Computed values

When VWIrAu [Pmmm, no. 47] is calculated with HSE12 (remark: without LO-TO splitting), the maximum zone-center phonon frequency (no LO-TO splitting) is 242 1/cm.